{"formula": "one Hf atom on a free-standing pristine PtS2 monolayer with the octahedral 1T structure", "xc": "rev-vdW-DF2 on r2SCAN+rVV10 geometries", "remark": "the same calculation in r2SCAN+rVV10 missed its lab check; at its deepest site the atom has taken the place of one Pt, which it pushed off", "Eb at the lowest-energy site, relative to the free atom (positive = bound) [eV]": 8.05}
{"formula": "amorphous Ga-Zn oxide (Ga:Zn = 1:1)", "case": "O atom (bonded to 2 Ga and 1 Zn; 2.51 Å from the defect) at interstitial H (charge -1; as a hydroxyl; nearest metals Ga at 2.5 Å, Zn at 2.6 Å, Zn at 2.7 Å, Ga at 2.7 Å and Ga at 3.6 Å)", "xc": "r2SCAN meta-GGA", "remark": "not checked against measurements; a learned potential made the glass; metals trap two of the electrons; includes a lasting rearrangement of the glass; without the cell's charged background, about 0.2 eV higher per unit of positive charge; with the core hole its sign may differ", "initial-state O 1s binding energy relative to the average for oxygen in the defect-free film [eV]": 0.58, "initial-state ΔBE(O 1s) vs. the same atom without the defect [eV]": 0.61}